When the (10-14) surface of NaScS2 (R-3m) is calculated with r2SCAN meta-GGA, the valence band maximum below the vacuum level is 5.46 eV.